First-principles data

## AlOs (Pm-3m), random distribution of osmium vacancies, 6.1 per 100 lattice sites, or 12% of the Os sites
DFT-PBEsol results
root-mean-square displacement of the atoms from their lattice sites: 0.07 Å
largest principal strain against the perfect crystal at equal volume (in any cell, uncertain by up to 2 points): 0.2 %

## substitutional Nb on one Si site 4.4 Å below the Si-terminated C54-TiSi2(111) surface, axes a < b < c
r²SCAN+rVV10 on rescaled rev-vdW-DF2 geometries results
remark: the same calculation in rev-vdW-DF2 missed its lab check on pure metals; the clean surface is partly reconstructed
substitution energy (Nb taken from solid Nb, Si returned to solid Si): 1.45 eV

## gaseous LaMeCl2
PBE0-D3(BJ) results
dipole moment: 4.47 D
HOMO energy: -6.91 eV
calculated HOMO-LUMO gap: 4.73 eV
zero-point energy: 90.0 kJ/mol
standard entropy at 298 K: 386 J/(mol K)
harmonic wavenumber of the strongest infrared band: 309 cm-1

## OH-terminated α-cristobalite SiO2(101) with 4.9 single Si-OH groups per nm², band of the symmetric C-H stretch of CH3 bonded to N (2 modes per cell) at the reacting site after the step O-H* + Mo(NtBu)2(NMe2)2 → O-Mo(NtBu)2(NMe2)* + HNMe2, 1.6 nm² cell
DFT-PBEsol results
remark: the product may have lower forms
mean length of the stretching bonds: 1.109 Å

## surface reaction H2O(ads) + I(ads) → HI(ads) + OH(ads) on Mo(110)
rev-vdW-DF2 results
remark: not checked against measurements
reaction energy (each species adsorbed separately): 1.01 eV

## the reaction Ru(acac)* + H* → Ru* + Hacac* on Ru(0001), Hacac: acetylacetone (enol), acac: acetylacetonate
r²SCAN+rVV10//rev-vdW-DF2 results
remark: this method puts whole depositions too far uphill
reaction energy (each species adsorbed separately): 0.38 eV

## Ru at the coincidence interface of Cu(001) with TiN(001), one solute atom per 0.83 nm², matched at 13:9 surface cells, rotated by 33.7°, TiN strained by 1.5% and 1.5%
DFT (r2SCAN) results
remark: this method missed its lab check; an idealized interface, with no sites tried inside the TiN
Rice-Wang change in the work of separation per solute atom (negative if embrittling) (solute on the Cu fracture surface): 1.36 eV
change in the work of separation per area (solute on the Cu fracture surface): 0.26 J/m²

## amorphous Si3N4 with 4.3 NH2 and 4.3 NH per nm², reaction N-H* + HfCl4 → N-HfCl3* + HCl at a full inhibitor layer of benzotriazole (bound by benzotriazole + NH2* → C6H4N3* + NH3; 3.4 per nm²), 1.16 nm² cell
r²SCAN+rVV10 results
remark: not checked against measurements; its edge-sharing tetrahedra may be unusually reactive; one patch of a glass that a learned potential made; the slab has a lower form
reaction energy (from the separated reactants to the separated products): 0.50 eV